PBEsol run on AgBiF5 in C2/c, mercury substitutional on silver, 1 out of 4 finished: energy of substitution = -0.7 eV
HSE06 run on Au2Ga5, (001) film, about 10 Å thick (on the ordered crystal's own axes) finished: electron work function = 4.2 eV